Formula  System  Theory  Remark  Result
F2 on TiN(111) terminated by a complete O layer in the following N positions, with H on one third of the O  coverage 1.08 per nm², reacted: split into 2 × F (on Ti), 1 F-F bond opened  RPBE  an idealized termination  shortest bond from adsorbate F to surface Ti 1.82 Å
β-Si3N4  carbon substitutional on silicon neighboring a vacant silicon site, charge 0, spin 1, about C1 symmetry, nucleus: C with 3 N at 1.28 to 1.43 Å, part of the defect, 3.46 Å from the atom with the most spin  r²SCAN on HSE06 geometries  the ground state is unsure; in a test radical the isotropic part was over 25% off the all-electron value  isotropic ¹³C hyperfine coupling a -1.65 MHz; axial ¹³C hyperfine coupling b (A∥ = a + 2b) 0.27 MHz
dissociation step AlH3(N(CH3)3)(ad) → AlH3(ad) + N(CH3)3(ad) on the Al-terminated RuAl(100) slab  -  r²SCAN+rVV10//rev-vdW-DF2  this method puts whole depositions too far uphill  reaction energy (each species adsorbed separately) 0.17 eV
the reaction cyclo[CCCH2CH2CCCH2CH]* + O* → cyclo[CCCH2CHCCCHCH2]* + OH* on Ir(211)  -  optB88-vdW//rev-vdW-DF2  not checked against measurements  reaction energy (each species adsorbed separately) 0.13 eV
non-crystalline InGaZnO4 formed by cooling at 3 kelvin per picosecond  In atom (with a share of the trapped electrons; neighbours O at 2.12, 2.22, 2.27 and 2.28 Å; nearest metal In at 2.82 Å; 4.11 Å from the defect) at interstitial H (charge -1; as a hydroxyl; nearest metals In at 2.3 Å, Ga at 2.5 Å, In at 2.5 Å, Ga at 2.8 Å and Zn at 3.0 Å)  r2SCAN  not checked against measurements; a learned potential made the glass; metals trap two of the electrons, and in HSE06 such forms are almost never as stable as charge +1; without the cell's charged background, about 0.2 eV higher per unit of positive charge; with the core hole its sign may differ  initial-state In 1s binding-energy shift (relative to its element's mean in the defect-free film) -0.15 eV; initial-state In 1s binding-energy shift (relative to the same atom without the defect) -0.09 eV
the reaction CH2OH* → HCHO* + H* on Ru(10-11)  -  optB88-vdW//rev-vdW-DF2  not checked against measurements  reaction energy (each species adsorbed separately) -0.81 eV
ZrO2:Al,F (antipolar Pbca, Al = 6.25% of cations, F = 3.12% of anions)  stress-free, one quasi-random Zr30Al2O62F2 cell  r²SCAN+rVV10  -  mean Bader charge of Al 2.60 e; mean Bader charge of Zr 2.69 e; mean Bader charge of O -1.36 e; mean Bader charge of F -0.87 e
a-In-Zn-O (cation ratio In:Zn = 5:1)  O atom (bonded to 3 In at 2.04 to 2.10 Å), defect-free, quenched sample 1  HSE06 on r²SCAN geometries  such values missed their lab check; a learned potential made the glass  quadrupole coupling C_Q of ¹⁷O 5.31 MHz
a-In-Zn-O (cation ratio In:Zn = 1:2)  O atom (of a hydroxyl; neighbours Zn at 1.99 Å (which has 4 O), Zn at 2.04 Å (4 O), Zn at 2.06 Å (4 O); H at 0.969 Å; 0.97 Å from the defect) at interstitial H (charge -1; as a hydroxyl; nearest metals Zn at 2.5 Å, Zn at 2.5 Å, In at 2.5 Å, Zn at 2.6 Å and Zn at 2.8 Å)  r²SCAN ΔSCF  a learned potential made the glass; metals trap two of the electrons, and in HSE06 such forms are almost never as stable as charge +1; without the cell's charged background, about 0.2 eV higher per unit of positive charge  core-level O 1s binding-energy shift (relative to its element's mean in the defect-free film) 2.10 eV
TiN(001)–monoclinic HfO2(010)–TiN(001) sandwich structure  Hf atom (bonded to 5 O at 1.96 to 2.29 Å, 1 H at 2.07 Å and 1 N at 2.29 Å; bonded to the added H; 2.5 Å into the monoclinic HfO2(010) from the electrode's outer plane) at interstitial H (1.7 Å into the monoclinic HfO2(010) from the electrode's outer plane) in a stack  PBEsol ΔSCF on r²SCAN geometries  atoms' shifts narrowly missed their lab check; one small model of the interface; the stack has a lower, rebuilt form; includes a wider rearrangement of the stack; atoms move off their sites; without the defect, a final state screened by an electron from the metal, up to 1 eV under the poorly screened one; a final state screened by an electron from the metal, up to 1 eV under the poorly screened one; the frozen core made Hf's shifts 21% too large in test molecules  core-level Hf 4f binding-energy shift (relative to the same atom without the defect) 0.60 eV; initial-state part of the Hf 4f shift (relative to the same atom without the defect) 0.56 eV; final-state (screening) part of the Hf 4f shift (relative to the same atom without the defect) 0.04 eV
bare AlN(10-10) surface  F atom (in F4W; bonded to W; F-W 1.83 Å) of reacted WF6 (split into F4W (on Al and N) and 2 × F (on Al)), coverage 1.08 per nm²  HSE06 ΔSCF on r²SCAN+rVV10 geometries  its lab check passed, but had no case like this; other products may be lower  core-level F 1s binding energy (from the vacuum level of the adsorbate-free surface, calibrated to one measured line) 689.31 eV
overlayer of Al2O3 on (001)-oriented In0.5Ga0.5As terminated by cations  mean line of the regular Ga atoms inside the In0.5Ga0.5As in a stack  r²SCAN ΔSCF on HSE06 geometries  one small model of the interface; the alloy is an ordered stand-in  difference of the Ga 2p binding energy from that of gaseous GaCl3 (the solid's counted from the valence band maximum of In0.5Ga0.5As, and the gas's from the vacuum level) -9.33 eV
Si0.5Ge0.5(100)-(2×1), with one Cl on each dimer atom  etch step (*Ge)2SiCl2 + HCl(g) → (*Ge)SiCl3 + *GeH (HCl breaking the Si-Ge back bond; once the site has reacted with 1 Cl2), at the Si that starts bonded to Cl at 2.03, Cl at 2.09, Ge at 2.37 and Ge at 2.43 Å, whose 2.37 Å bond breaks, 1.22 nm² cell  r²SCAN+rVV10  includes the strain of a crowded layer; its k-points omit Γ, so the gap may be too wide; one random arrangement of the alloy  computed gap of the thin slab with its surface states (before the step) 1.47 eV
otherwise H-covered Si(110)  reaction SnH4(g) → SnH3* + H* (dissociative adsorption) at two bonded surface atoms (bare Si and bare Si), 1.25 nm² cell  transition-state theory on HSE06-D3(BJ)//r²SCAN+rVV10 with a ωB97M-V cluster correction  r2SCAN+rVV10 missed its lab check on barriers  log10 of the rate constant of crossing the barrier in s⁻¹ (from the adsorbed state, 1000 °C) 11.6
Ni(CH3CH(CH3)NC(CH3)NC(CH3)CH3)(iPr-amd) adsorbed on Al/Ni-terminated NiAl(110)  iPr-amd: N,N'-diisopropylacetamidinate  r²SCAN+rVV10//rev-vdW-DF2  the same calculation in rev-vdW-DF2 missed its lab check; some starts fell apart, so it may be short-lived  formation energy (against Ni(s), CH4(g), NH3(g) and H2(g)) 14.37 eV
amorphous mixed oxide of indium, gallium and zinc in the atomic proportions 4:1:1  O atom (bonded to 3 In; 4.00 Å from the defect) at interstitial H (charge -1; as H on metal; nearest metals In at 1.8 Å, In at 1.9 Å, Zn at 3.1 Å, In at 3.3 Å and Ga at 3.3 Å)  r2SCAN  not checked against measurements; a learned potential made the glass; usually not the lowest form at this charge; without the cell's charged background, about 0.2 eV higher per unit of positive charge; with the core hole its sign may differ  initial-state O 1s binding-energy shift (relative to its element's mean in the defect-free film) -0.35 eV; initial-state O 1s binding-energy shift (relative to the same atom without the defect) -0.19 eV
F2 adsorbed on amorphous SiO2 with 4.1 OH per nm²  coverage 0.69 per nm², intact  r²SCAN+rVV10  one small patch, and a learned potential made the glass; the surface is metastable, as it has a lower form; at best metastable, as a reacted form is lower in r2SCAN+rVV10  deformation energy of the surface 0.11 eV; deformation energy of the adsorbate 0.22 eV; interaction energy of the deformed adsorbate and surface -0.66 eV; nonlocal dispersion term of the adsorption energy -0.09 eV; zero-point energy change on adsorption 0.03 eV; highest harmonic wavenumber of the adsorbate 646 cm-1
Ta(NMe2)5 adsorbed on amorphous HfO2 with 6.7 OH per nm²  coverage 0.84 per nm², intact  r²SCAN+rVV10  one small patch, and a learned potential made the glass; a bond of the surface opens  net Bader charge on the adsorbate 0.02 e; vacuum level shift on adsorption -0.46 eV
rutile-structured TiO2 with 2 aluminum substituted for titanium and 1 missing oxygen atom per 16 formula units  lowest arrangement found, (100) film at -1% biaxial strain, space group Cm  r²SCAN+rVV10  not checked against measurements; the rutile cell can't hold a distortion that may lower it  effective coordination number of Ti 5.6; largest displacement of Ti from its ideal site 0.38 Å; largest displacement of O from its ideal site 0.18 Å
amorphous Ga-Zn oxide (Ga:Zn = 1:5)  H atom (neighbours Ga at 1.60 Å (which has 4 O), Zn at 1.77 Å (4 O); nearest O at 2.61 and 2.72 Å) at an O vacancy holding one H (charge -1; as H on metal; the missing O was bonded to 2 Ga and 1 Zn; nearest metals Ga at 1.7 Å, Zn at 1.8 Å, Ga at 2.5 Å, Zn at 3.1 Å and Zn at 3.3 Å)  LAK on r²SCAN geometries  such values missed their lab check, which had only other elements; a learned potential made the glass; metals trap two of the electrons, and in HSE06 such forms are almost never as stable as charge +1  quadrupole coupling C_Q of ²H 0.099 MHz; field-gradient asymmetry η 0.04
w-GaN:Sc with Sc at 33.3% of cation sites  (0001) film at +1% biaxial strain, one quasi-random Ga32Sc16N48 cell, single domain  r2SCAN  not checked against measurements  elastic constant C11 276 GPa; elastic constant C12 131 GPa; elastic constant C13 118 GPa; elastic constant C33 213 GPa; elastic constant C44 83 GPa
bond cleavage in Mo(NH2)F2* yielding Mo(NH)F2* and H* on the Mo/N-terminated (001) facet of β-phase Mo2N  -  harmonic transition-state theory on r²SCAN+rVV10//rev-vdW-DF2  the same calculation in rev-vdW-DF2 missed its lab check on barriers  log10 of the forward rate constant in s⁻¹ (200 °C) 1.8; log10 of the forward rate constant in s⁻¹ (300 °C) 3.8; log10 of the forward rate constant in s⁻¹ (400 °C) 5.2; log10 of the backward rate constant in s⁻¹ (300 °C, per site at unit coverages) 1.6
elementary step SiF3N(CH3)2* + * → N(CH3)2* + SiF3* on Si-terminated NiSi2(111)  -  rev-vdW-DF2  not checked against measurements  reaction energy (each species adsorbed separately) -0.47 eV
W (110), bare  reaction Hf(NMe2)4 → C8H23HfN4* + H* (by C-H scission; Hf(NMe2)4 = tetrakis(dimethylamido)hafnium) at a full inhibitor layer of 1-hexyne (bound by BuCCH → C6H9* + ½ H2; 5.4 per nm²), less one molecule per cell,, 1.48 nm² cell, gas at 10 Pa  transition-state theory on optB88-vdW//r²SCAN+rVV10  not checked against measurements; a product has no bond to the surface, and might desorb; assumes that the H is carried off; with estimated vibrations  log10 of the net rate per site in s⁻¹, ignoring competing reactions (150 °C) -17.1; log10 of the net rate per site in s⁻¹, ignoring competing reactions (250 °C) -15.2; log10 of the net rate per site in s⁻¹, ignoring competing reactions (350 °C) -13.8